Calculated properties

amorphous InGaZnO4, Ga atom (bonded to 4 O; 2.66 Å from the defect) at an O vacancy holding one H (charge -1; as H on metal; the missing O was bonded to 3 In and 1 Zn; nearest metals Zn at 1.7 Å, In at 2.0 Å, In at 2.3 Å, In at 2.3 Å and Zn at 3.0 Å) by r²SCAN (remark: such values missed their lab check; a learned potential made the glass; it may ionize in a larger cell; metals trap two of the electrons, and in HSE06 such forms are almost never as stable as charge +1) → NQCC C_Q for Ga-71 -18.0 MHz, quadrupolar asymmetry parameter η_Q 0.55